Computed values

compound & space group & case & method & remark & result \\
\hline
L12-ordered AgAu$_{3}$ & - & - & DFT (PBEsol) & - & longitudinal speed of sound in a polycrystal 3.421 km/s; transverse speed of sound in a polycrystal 1.326 km/s; elastic Debye temperature 174.5 K \\
GeSb$_{2}$Te$_{4}$ & R3m & 2D sheet, 1L nanosheet & HSE06 hybrid DFT & - & calculated band gap 0.5 eV \\
Si$_{7}$C$_{3}$ & Cm & - & GFN1-xTB (tight binding) & doubtful: it relaxed to a cell whose proportions differ from the given one's by over 8% & density of states within about 0.4 eV of the Fermi level 0.135 states/eV per atom \\
WSe2 & - & neutral W vacancy in a sheet, 36-atom cell & DFT (PBE) & - & work function 4.8 eV \\